formula; space group; functional; result
cubic Np3Cs7O6Cl12; I-43d; r2SCAN+rVV10; "Np–O nearest-neighbor distance 1.78 Å; Np–Cl nearest-neighbor distance 2.69 Å; Cs–O nearest-neighbor distance 3.11 Å; Cs–Cl nearest-neighbor distance 3.48 Å"
tetragonal NbTl2SCl5; I4mm; hybrid DFT (HSE06); "calculated direct gap Eg^dir 2.87 eV; calculated band gap including spin-orbit coupling 2.49 eV; calculated minimum vertical band gap in the presence of SOC 2.85 eV"
cubic ULiRb2Cl6; Fm-3m; r2SCAN+U; "depth of the other spin channel's band edge below the valence band maximum 3.25 eV; opposite-spin conduction band edge above the CBM 0.05 eV"
InAsS3; Pnma; r2SCAN+rVV10; bulk elastic modulus 28 GPa